Computed values

crystal; symmetry; method; direct optical absorption onset E_onset at 1 μm⁻¹ [eV]; calculated blueshift of the absorption onset from the bandgap [eV]; direct optical absorption onset E_onset at 10 μm⁻¹ [eV]; 589 nm absorption coefficient due to k-conserving transitions [per μm]; ideal solar cell efficiency for a 0.5 μm thick absorber with direct absorption only [%]
CsRa₂I₅ (cesium radium iodide); #71; r²SCAN+rVV10 shifted to the HSE06 gap; 4.32; 0.25; 5.18; 0.00; 0.0
Cs3Pb2MgBr9; P-3m1; r²SCAN+rVV10 shifted to the HSE06 gap; 3.61; 0.14; 3.84; 0.00; 0.8